DFT results

SnRhS$_{3}$ (space group P2$_{1}$/m); r²SCAN+rVV10; volume 19.8 Å³/atom
Ce₂AgP₂N (space group C2/m); r2SCAN; volume 20.0 Å³/atom